* Ag<sub>2</sub>MnGeS<sub>4</sub> (space group I-42m): GGA-PBEsol (remark: not the ground state) cell volume per atom 18.3 Å^3/atom